First-principles data

[r²SCAN] hydrogen interstitial defect in a-In-Zn-O, In/Zn = 1/1, charge state q = -1, hydroxyl with r(O–In) = 2.19, 2.22 Å and r(H···O) = 1.99 Å to the next O (remark: a learned potential made the glass; this method's wavenumbers just missed their lab check): harmonic wavenumber of the O–H stretching mode = 3553 cm⁻¹, O-H bond length = 0.974 Å, QTAIM charge of H = 0.58 e
[r²SCAN] H_i in amorphous InGaZnO4 with a low mass density of 4.75 g/cm³, -1 charge state, Ga–OH–In hydroxyl, d(Ga–O) = 1.88 Å, d(In–O) = 2.14 Å, d(H···O) = 1.59 Å to the next O (remark: a learned potential made the glass; this method's wavenumbers just missed their lab check): harmonic wavenumber of the O–H stretching mode = 2952 cm⁻¹, O-H bond length = 1.002 Å, QTAIM charge of H = 0.63 e
[r²SCAN] H_i defect in amorphous In-Ga-Zn oxide, cation ratio In:Ga:Zn = 1:1:2, charge +1 (hydroxyl), O–Zn bond lengths 1.98 and 2.05 Å, O–In 2.33 Å, H to next O 1.61 Å (remark: a learned potential made the glass; this method's wavenumbers just missed their lab check): harmonic wavenumber of the O–H stretching mode = 2964 cm⁻¹, O-H bond length = 1.002 Å, QTAIM charge of H = 0.61 e
[r²SCAN] H_i defect in amorphous In-Ga-Zn oxide, cation ratio In:Ga:Zn = 4:1:1, charge -1, H bonded to an O whose In neighbours lie at 2.07, 2.21, 2.54 Å, next O at 2.08 Å from the H (remark: a learned potential made the glass; this method's wavenumbers just missed their lab check): harmonic wavenumber of the O–H stretching mode = 3599 cm⁻¹, O-H bond length = 0.973 Å, QTAIM charge of H = 0.57 e